First-principles data

Q: What does GGA-PBE give for a slab cut parallel to the (001) plane of FeSr₂O₄ (thickness t ≈ 12 Å (ordered-cell indices), Cd substitution at the outermost Sr sites)?
A: The WF is 4.50 eV.

Q: What does GGA-PBE give for WNbSi₄(010) surface in P2₁/m, #11 (4.6 Å thin film)?
A: The WF is 4.41 eV.

Task: estimate the PBE+D3(BJ) result for a 2D sheet of Hg₂PI in R3m, #160 (1 layer thick) (remark: doubtful).
Answer: WF 3.98 eV

Q: What does PBE+D2 give for MoGeSi(110) surface in I4mm, #107 (9.2 Å thin film)?
A: The WF is 4.23 eV.

As measured, Sr (Fm-3m) has a work function of 2.6 eV (value at 0 K).
Task: estimate the PW91 result for the (110) surface of Sr in Im-3m (9.9 Å film).
Answer: WF 2.61 eV

Task: estimate the GGA-PBEsol result for NiPtGeSi(010) surface in P2₁/m, #11 (3.6 Å thin film).
Answer: WF 4.58 eV

Task: estimate the GGA-PBEsol result for Ta₃CN₂(010) surface in Amm2, #38 (13.5 Å thin film).
Answer: WF 4.67 eV

Task: estimate the GGA-PBEsol result for the (101̄0) surface of yuanjiangite (SnAu) (11.3 Å thin film).
Answer: WF 4.34 eV